Calculated properties

At the r2SCAN level, Ag3In (space group I4/mmm) shows an indium electric field gradient (Vzz) of -0.45 ×10²¹ V/m², an electric field gradient asymmetry η at the indium nucleus of 0.00, an abs(CQ) for In of 8.40 MHz and a highest NQR transition frequency for In of 1.40 MHz. At the r2SCAN level, Y2RuGe (space group Amm2) shows a mean Y Bader volume of 16.7 Å3, a mean Ru Bader volume of 28.8 Å3 and a mean Ge Bader volume of 26.6 Å3. At the r2SCAN level, Ti5InGa3 (space group P63/mcm) shows a modulus of rigidity (G) of 56.9 GPa, a Young modulus of 147 GPa, a Poisson's ratio ν of 0.29, a density of 6.27 g cm⁻³, a modulus of hydrostatic compression of 119 GPa and an elastic anisotropy index Aᵁ of 0.57. At the r2SCAN level, RbLaTiO4 (space group P4/nmm) shows a mean Bader effective charge QB of Rb of 0.84 e, a mean Bader effective charge QB of La of 2.12 e, a mean Bader effective charge QB of Ti of 2.27 e and a mean Bader effective charge QB of O of -1.31 e. At the r2SCAN+U level, Y2Co(SO4)2(TeO3)2 (space group P-1) shows a C45 of 3.7 GPa, a C46 of -4.2 GPa and a C56 of 7.6 GPa. At the HSE06 level, Ba3ScU2O9 (space group Cm) shows a calculated minimum direct band gap of 2.18 eV. According to r2SCAN, FeRhSi (space group P4/nmm) has an atomic volume of 12.7 Å3/atom. According to r2SCAN, MnInAlS4 (space group I-4) has an electron effective mass in the ab plane of 1.1 m0 and a conduction-band effective mass along c of 0.96 m0.